Calculated properties

- YMo4Cu3O12 (No. 204): r²SCAN isotropic Poisson ratio (VRH) 0.357, longitudinal acoustic velocity (polycrystalline average) 6.968 km/s, v_t (polycrystal) 3.289 km/s, Debye temperature derived from elastic moduli 500.2 K
- cubic magnesium germanide: r²SCAN isotropic Poisson ratio (VRH) 0.158, longitudinal acoustic velocity (polycrystalline average) 6.273 km/s, v_t (polycrystal) 3.998 km/s, Debye temperature derived from elastic moduli 471.3 K [expt.: Debye temperature = 363 K]
- Cu7Ag (No. 225): BEEF-vdW isotropic Poisson ratio (VRH) 0.319, longitudinal acoustic velocity (polycrystalline average) 4.452 km/s, v_t (polycrystal) 2.294 km/s, Debye temperature derived from elastic moduli 324.0 K
- Cs3H2F (No. 71): PBEsol isotropic Poisson ratio (VRH) 0.245, longitudinal acoustic velocity (polycrystalline average) 2.523 km/s, v_t (polycrystal) 1.467 km/s, Debye temperature derived from elastic moduli 157.9 K
- Li2O (Fm-3m): LDA isotropic Poisson ratio (VRH) 0.167, longitudinal acoustic velocity (polycrystalline average) 9.322 km/s, v_t (polycrystal) 5.894 km/s, Debye temperature derived from elastic moduli 972.9 K
- ordered GaAs0.75Sb0.25 (No. 215): r²SCAN isotropic Poisson ratio (VRH) 0.233, empirical Vickers hardness estimate 6.533 GPa, longitudinal acoustic velocity (polycrystalline average) 4.815 km/s, v_t (polycrystal) 2.841 km/s, Debye temperature derived from elastic moduli 323.9 K
- Ta3Ag (No. 223): HSE06 isotropic Poisson ratio (VRH) 0.461, longitudinal acoustic velocity (polycrystalline average) 3.743 km/s, v_t (polycrystal) 1.003 km/s, Debye temperature derived from elastic moduli 130.6 K
- 2H-VS2 (P63/mmc): rev-vdW-DF2 isotropic Poisson ratio (VRH) 0.259
- Sc2Co3Al (No. 194): HSE06 isotropic Poisson ratio (VRH) 0.322, longitudinal acoustic velocity (polycrystalline average) 6.124 km/s, v_t (polycrystal) 3.141 km/s, Debye temperature derived from elastic moduli 436.6 K
- Ru2NiSnSi2 (No. 123), at the lattice parameters of Ru2NiGeSi2: SevenNet-l3i5 (machine-learned potential) isotropic Poisson ratio (VRH) 0.411, longitudinal acoustic velocity (polycrystalline average) 6.097 km/s, v_t (polycrystal) 2.368 km/s, Debye temperature derived from elastic moduli 341.2 K
- V2CrFe (No. 225): PBEsol isotropic Poisson ratio (VRH) 0.300, longitudinal acoustic velocity (polycrystalline average) 7.388 km/s, v_t (polycrystal) 3.949 km/s, Debye temperature derived from elastic moduli 580.9 K
- γ-copper(I) iodide (No. 216): PBEsol isotropic Poisson ratio (VRH) 0.353, longitudinal acoustic velocity (polycrystalline average) 3.422 km/s, v_t (polycrystal) 1.630 km/s, Debye temperature derived from elastic moduli 182.7 K [expt.: longitudinal speed of sound = 2.797 km/s (zincblende, single crystal, 300 K, Hill average of single-crystal constants, ultrasonic pulse), Debye temperature = 181 K (zincblende)]
- CsNa2As (No. 225): PBEsol (remark: doubtful) isotropic Poisson ratio (VRH) 0.411
- MnRuRhGe (F-43m): PBEsol isotropic Poisson ratio (VRH) 0.317, longitudinal acoustic velocity (polycrystalline average) 5.965 km/s, v_t (polycrystal) 3.088 km/s, Debye temperature derived from elastic moduli 435.0 K
- Sc3Ni2Al (P4/mmm): HSE06 isotropic Poisson ratio (VRH) 0.257, longitudinal acoustic velocity (polycrystalline average) 6.231 km/s, v_t (polycrystal) 3.563 km/s, Debye temperature derived from elastic moduli 458.4 K
- double perovskite barium manganese tungstate: r²SCAN (remark: not the ground state) isotropic Poisson ratio (VRH) 0.287, longitudinal acoustic velocity (polycrystalline average) 5.583 km/s, v_t (polycrystal) 3.050 km/s, Debye temperature derived from elastic moduli 421.6 K
- Sr2ZrTaO6 (No. 225), at the lattice parameters of Ba2ZrTaO6: HSE06 isotropic Poisson ratio (VRH) 0.286, longitudinal acoustic velocity (polycrystalline average) 6.318 km/s, v_t (polycrystal) 3.459 km/s, Debye temperature derived from elastic moduli 474.7 K
- Sr3NiO (Pm-3m): r²SCAN isotropic Poisson ratio (VRH) 0.269, longitudinal acoustic velocity (polycrystalline average) 4.242 km/s, v_t (polycrystal) 2.385 km/s, Debye temperature derived from elastic moduli 267.4 K
- fcc argon (No. 225): rVV10 isotropic Poisson ratio (VRH) 0.283 [expt.: Poisson's ratio = 0.25 (solid, 0 K, sonic)]
- Pt7Ge (No. 225): r²SCAN isotropic Poisson ratio (VRH) 0.411, longitudinal acoustic velocity (polycrystalline average) 4.019 km/s, v_t (polycrystal) 1.564 km/s, Debye temperature derived from elastic moduli 212.7 K
- diamond cubic tin: PBEsol isotropic Poisson ratio (VRH) 0.279, empirical Vickers hardness estimate 3.259 GPa, longitudinal acoustic velocity (polycrystalline average) 3.534 km/s, v_t (polycrystal) 1.957 km/s, Debye temperature derived from elastic moduli 198.5 K [expt.: Debye temperature = 210 K (gray, calorimetric, low-temperature limit); Sn (body-centred tetragonal, I41/amd): Knoop hardness = 7 kgf/mm²; Sn (phase not stated): longitudinal speed of sound = 3.32 km/s (plate (bulk) velocity); Sn (tetragonal, I41/amd): Poisson's ratio = 0.33 (298 K); Sn (β-Sn (white), I41/amd): transverse speed of sound = 1650 m/s (293 K)]
- WZnGa2 (I-4m2): PBEsol isotropic Poisson ratio (VRH) 0.243, longitudinal acoustic velocity (polycrystalline average) 5.202 km/s, v_t (polycrystal) 3.033 km/s, Debye temperature derived from elastic moduli 410.9 K
- LiAg3 (No. 221): r²SCAN isotropic Poisson ratio (VRH) 0.346, longitudinal acoustic velocity (polycrystalline average) 3.667 km/s, v_t (polycrystal) 1.780 km/s, Debye temperature derived from elastic moduli 233.4 K
- LuFeSi (No. 63): r²SCAN (remark: doubtful: it relaxed to a cell whose proportions differ from the given one's by over 8%) isotropic Poisson ratio (VRH) 0.252, longitudinal acoustic velocity (polycrystalline average) 4.509 km/s, v_t (polycrystal) 2.598 km/s, Debye temperature derived from elastic moduli 336.7 K
- Rh7Cd (Fm-3m): N12 isotropic Poisson ratio (VRH) 0.285, longitudinal acoustic velocity (polycrystalline average) 5.697 km/s, v_t (polycrystal) 3.122 km/s, Debye temperature derived from elastic moduli 427.4 K
- arsenic telluride (No. 12): vdW-DF2 isotropic Poisson ratio (VRH) 0.291
- MnPb2 (No. 140): LDA (remark: not the ground state) isotropic Poisson ratio (VRH) 0.271, longitudinal acoustic velocity (polycrystalline average) 2.965 km/s, v_t (polycrystal) 1.661 km/s, Debye temperature derived from elastic moduli 199.7 K
- Cr2NiAu (No. 123): PBEsol isotropic Poisson ratio (VRH) 0.257, longitudinal acoustic velocity (polycrystalline average) 5.260 km/s, v_t (polycrystal) 3.008 km/s, Debye temperature derived from elastic moduli 425.4 K
- Sc3BiN (Pm-3m): rev-vdW-DF2 isotropic Poisson ratio (VRH) 0.321, longitudinal acoustic velocity (polycrystalline average) 4.901 km/s, v_t (polycrystal) 2.518 km/s, Debye temperature derived from elastic moduli 319.5 K
- MoGa12 (No. 204): PBEsol isotropic Poisson ratio (VRH) 0.270, longitudinal acoustic velocity (polycrystalline average) 4.505 km/s, v_t (polycrystal) 2.530 km/s, Debye temperature derived from elastic moduli 328.4 K
- LiVOsSn (F-43m), on the lattice of LiNbOsSn: r²SCAN isotropic Poisson ratio (VRH) 0.371, longitudinal acoustic velocity (polycrystalline average) 4.211 km/s, v_t (polycrystal) 1.906 km/s, Debye temperature derived from elastic moduli 254.8 K
- CsVN2 (No. 227): PBEsol isotropic Poisson ratio (VRH) 0.324, longitudinal acoustic velocity (polycrystalline average) 5.915 km/s, v_t (polycrystal) 3.016 km/s, Debye temperature derived from elastic moduli 385.4 K